Simulation summary

A 2D form of Hf2ZrTiS8 (space group Pm, No. 6) (layer number N = 1) was studied in rev-vdW-DF2, where its ionization potential equals 6.4 eV.
Within DFT-HSE06, the (111) surface of vacancy-ordered double perovskite Cs2TeBr6 (space group Fm-3m) (18.8 Å film) is found to have an ionization potential of 6.4 eV.
Within rev-vdW-DF2, a 2D form of SiAsS (space group P-1, No. 2) (4-layer stack) is found to have an ionization potential of 5.5 eV.
A (010) surface slab of Sr2FeTaO6 (roughly 11 Å in thickness, outermost O sites occupied by S) was studied in HISS (remark: doubtful: the result may owe much to the strain of another method's geometry), where its ionization potential equals 7.3 eV.
The (010) surface of CsTlTeSe2 (space group C2/m) (10.7 Å film) was studied in r2SCAN+rVV10, where its ionization potential equals 4.0 eV.
Within rVV10, a 2D form of RhPCl2 (space group P3m1, No. 156) (layer number N = 1) (remark: doubtful) is found to have an ionization potential of 7.2 eV.
The (110) facet of Sr3BeN2O (space group P4/mmm, No. 123) (13.2 Å slab) was studied in DFT-r2SCAN, where its ionization potential equals 2.9 eV.
The (100) surface of Sn2Ge3C (space group Imm2) (3.9 Å film) was studied in DFT-HSE06, where its ionization potential equals 4.9 eV.
Within DFT-r2SCAN, the (11-20) surface of CdInSbS (space group R3m) (11.0 Å film) is found to have an ionization potential of 5.1 eV.
Within HISS, the (001) facet of BaAgF5 (space group P-1, No. 2) (7.6 Å slab) is found to have an ionization potential of 10.7 eV.
The (11-20) surface of Sr2Au2PAs (space group P-6m2) (8.8 Å film) was studied in DFT-r2SCAN, where its ionization potential equals 3.8 eV.
Within DFT-HSE06, the (11-20) facet of KLiPdCl6 (space group P312, No. 149) (6.3 Å slab) is found to have an ionization potential of 7.6 eV.
The (11-20) facet of MgPb3S4 (space group R-3m, No. 166) (8.1 Å slab) was studied in DFT-r2SCAN, where its ionization potential equals 5.0 eV.
Within DFT (LDA), a 2D form of SbSeCl (space group C2/m, No. 12) (2-layer stack) is found to have an ionization potential of 6.1 eV.
Within DFT-HSE06, the (100) facet of In3AsSSe2 (space group Pmn21, No. 31) (10.3 Å slab) is found to have an ionization potential of 6.0 eV.
Within DFT-HSE06, the (010) facet of Cd2ZnSe3 (space group Imm2, No. 44) (12.6 Å slab) is found to have an ionization potential of 6.2 eV.